Calculated properties

At the r²SCAN+rVV10 level, thallium(I) tungstate (space group #164) shows a ΔHf of -1.75 eV per atom. Measurements on Tl2WO4 (phase not stated) find a formation enthalpy of -1159 kJ/mol (298 K).

At the r²SCAN+rVV10 level, Hg3Se2Cl2 (space group #199) shows a theoretical density of 7.42 g cm⁻³, a signed distance to the hull of all other phases (positive above) of -61 meV/atom and an atomisation energy per atom of 2.05 eV per atom. Experimentally, it has a density of 7.65 g/cm³ (cubic, X-ray density).